DFT results

Al8Ru2Ni3Rh3 (P4/mmm, No. 123), P4/mmm ordered phase, 83% dissimilar pairs | DFT-LDA (remark: doubtful: it includes the strain energy of another functional's geometry) | energy of formation: -0.83 eV/atom
perovskite-type Mn4C (Pm-3m, No. 221), [001] axis strained uniaxially by +1.2% | DFT (PBEsol) (remark: doubtful) | density of states within about 0.2 eV of the Fermi level: 0.800 states/eV per atom | spin polarisation near the Fermi level: 46.11 % | largest spin moment on one atom: 3.153 μB | magnetocrystalline anisotropy (positive for an easy axis): -0.006 meV/atom | magnetocrystalline anisotropy per volume (positive for an easy axis): -0.089 MJ/m³ | orbital moment of the most magnetic element: 0.020 μB
HfSn3SSe7 (Cm, No. 8), [010] axis strained uniaxially by +0.5% | r2SCAN+rVV10 | energy relative to the unstrained cell: 0.221 meV/atom | uniaxial stress, positive in tension: 0.549 GPa
Cs2SiF6 (Fm-3m), -1% biaxial strain in the (111) plane | GLLB-SC | computed band gap: 13.37 eV